DFT (r2SCAN) run on intermetallic Y4Au3Zn in P4/mmm, (110) surface plane, 12.6 Å film finished: average DOS within approximately ±0.2 eV of the Fermi level = 0.699 states/eV per atom
DFT (r2SCAN) run on intermetallic MgPtAl5 in P4/mmm, zinc atom occupying an aluminum lattice site (Zn_Al) (11-fold site), 1 in 20 finished: lattice parameter a = 4.230 Å, lattice constant c = 6.734 Å, average distance from the impurity site to the 11 nearest atoms = 2.842 Å, change in average atomic volume = -0.287 %
DFT (r2SCAN) run on HfTaFe4 in P-3m1, neutral Ta-on-Fe antisite (site 3 of 3), 36-atom cell, from the pure elements finished: defect formation enthalpy ΔHf = 0.62 eV
r2SCAN+D3(BJ) run on mercury phosphide HgP2 in Cm, arsenic atom occupying a phosphorus lattice site (As_P) (site 2 of 2), 1 in 24 finished: calculated widest band gap in the vicinity of the Fermi level = 0.731 eV, calculated occupied-unoccupied gap = 0.731 eV
DFT-PBEsol run on RaHN in I4mm, neutral native hydrogen interstitial (H_i), 24-atom cell, from the pure elements finished: defect formation enthalpy ΔHf = 1.41 eV
DFT (LDA) run on Cu14ZnIn in P4/mmm, neutral H interstitial, 32-atom cell finished: average DOS within approximately ±0.4 eV of the Fermi level = 0.276 states/eV per atom
WC run on cesium copper sulfide CsCu3S2 in P-3m1, chlorine atom occupying a sulfur lattice site (Cl_S), 1 in 12 (remark: doubtful: it includes the strain energy of another functional's geometry) finished: ΔE_sub = 1.30 eV
hybrid DFT (HSE06) run on intermetallic YScGa in P4/nmm finished: average DOS within approximately ±0.4 eV of the Fermi level = 0.780 states/eV per atom
DFT (r2SCAN) run on Ba3CaCo2Na2N2 in Fmmm finished: E_f = -0.11 eV/atom
PBEsol+D3 run on LaAg3Sb2 in P-3m1, (10-10) surface, 4.0 Å film finished: E_vac − EF = 3.72 eV
DFT (r2SCAN) run on TaCo2Al in Fm-3m, W substituting for Co, 1 in 16 finished: lattice parameter a = 5.953 Å, average distance from the impurity site to the 8 nearest atoms = 2.622 Å, change in average atomic volume = 1.642 %
r2SCAN+SOC run on rhodium copper silicide Rh2CuSi in P4/mmm, indium atom occupying a silicon lattice site (In_Si), 1 in 8 (remark: doubtful: it includes the strain energy of another functional's geometry) finished: ΔE_sub = 1.98 eV
DFT-PBEsol run on intermetallic CrIr5 in Amm2, neutral chromium-on-iridium antisite (Cr_Ir) (site 1 of 5), 36-atom cell, Cr-rich finished: defect formation enthalpy ΔHf = -0.83 eV
r2SCAN+D3(BJ)-ATM run on intermetallic Ca3PtGa3Sn2 in P31m, zinc atom occupying a tin lattice site (Zn_Sn), 1 in 6 (remark: doubtful: it includes the strain energy of another functional's geometry) finished: ΔE_sub = 0.76 eV
DFT (r2SCAN) run on GaAl3As3Sb in Pmm2 finished: lattice parameter a = 4.105 Å, lattice parameter b = 4.107 Å, lattice constant c = 11.59 Å
DFT (r2SCAN) run on Sr2SbSnP in P-1, cadmium atom occupying an antimony lattice site (Cd_Sb), 1 in 6 (remark: doubtful: the result may have an error that comes from the set-up or the analysis) finished: max. atomic spin moment ms = 0.107 Bohr magnetons
r2SCAN+SOC run on Sc6PTe3Se2 in C2/m, neutral vacant tellurium site (Va_Te) (site 1 of 2), 36-atom cell finished: average DOS within approximately ±0.4 eV of the Fermi level = 0.497 states/eV per atom
DFT-PBEsol run on intermetallic Ti2Ni3Cu3 in R32, neutral nickel-on-copper antisite (Ni_Cu), 32-atom cell, from the pure elements finished: defect formation enthalpy ΔHf = -0.22 eV
DFT (r2SCAN) run on zirconium iridium phosphide ZrIrP in P-62m, (10-10) surface plane, 5.5 Å film finished: average DOS within approximately ±0.2 eV of the Fermi level = 0.705 states/eV per atom
DFT (r2SCAN) run on intermetallic Sc3Ir2Cu in Cmmm, neutral vacant scandium site (Va_Sc) (14-fold site), 24-atom cell finished: mean outward relaxation of the nearest neighbours around the defect = 0.010 Å, largest displacement magnitude among host-lattice atoms = 0.225 Å
PET-OMAD-S (machine-learned potential) run on ZrTi2Ni9 in R-3m, (0001) surface, 12.5 Å film finished: γ_surf = 2.35 J m-2
rev-vdW-DF2 run on gallium aluminum selenide GaAlSe3 in C2/m, sheet, 2 layers finished: EA = 4.75 eV
r2SCAN+SOC run on sodium gold lead selenide NaAuPbSe2 in P-1, neutral native selenium interstitial (Se_i), 30-atom cell, from the pure elements (remark: doubtful: it includes the strain energy of another functional's geometry) finished: defect formation enthalpy ΔHf = 0.94 eV
HLE16 run on ordered Na0.8Li0.2I in Immm finished: calculated minimum direct energy gap = 5.686 eV